Within r²SCAN+rVV10, rhombohedral WBi6O12 (R-3) is found to have a computed band gap of 2.62 eV.